First-principles data

Crystal	Symmetry	Functional	Result
SrMnGe3	P63/mmc	r²SCAN	field gradient Vzz (Sr) 1.54 ×10²¹ V/m²; field gradient's asymmetry (Sr) 0.00; quadrupole coupling size (Sr) 11.3 MHz; highest NQR line (Sr) 1.89 MHz; field gradient Vzz (Mn) -1.35 ×10²¹ V/m²; field gradient's asymmetry (Mn) 0.00
Ag4TeSe2	P1	r²SCAN	bulk over shear modulus 3.99; longitudinal sound speed 2.70 km/s; transverse sound speed 1.17 km/s; mean sound speed 1.32 km/s; Debye temperature 137 K; minimum lattice thermal conductivity 0.34 W/(m K)
FrK3H4	I4/mmm	r2SCAN+rVV10	nearest neighbours (K–H) 2.68 Å; nearest neighbours (Fr–H) 2.96 Å
Ag2InSnTe4	I-42m	r2SCAN+rVV10	states at Fermi level with spin-orbit coupling 0.36 per eV per atom
Ti3Ni4Ga2	P-3m1	r²SCAN	unscreened plasma energy of free electrons 2.12 eV; least unscreened plasma energy over polarisations 2.00 eV; lowest plasmon 15.74 eV; sunlight absorbed by an opaque piece 45 %; daylight through a 10 nm film 21 %; width of hyperbolic range 0.00 eV
ZrTi2NiPd3As4	Pm	r²SCAN	volume 16.6 Å³ per atom
AgRh2Se4	Fd-3m	r²SCAN	interband ε2 (3 eV) 11; interband ε2 (5 eV) 5.8
Y2CoCuAl4	Amm2	r²SCAN	nearest neighbours (Co–Al) 2.45 Å; nearest neighbours (Cu–Al) 2.49 Å; nearest neighbours (Y–Co) 2.82 Å; nearest neighbours (Y–Cu) 2.88 Å